First-principles data

At the r2SCAN+rVV10 level, the reaction O-H* + InMe3 → O-InMe2* + CH4 (InMe3 = trimethylindium) at a full inhibitor layer of aniline (bound by aniline + OH* → C6H6N* + H2O; 4.2 per nm²), less one molecule per cell, on amorphous HfO2 with 6.7 OH per nm² (1.19 nm² cell) (remark: one patch of a glass that a learned potential made) shows a Bader charge of the reacting H atom at the transition state of 0.47 e, a Bader charge of the reacting In atom at the transition state of 1.36 e and a Bader charge of the reacting C atom at the transition state of -0.47 e.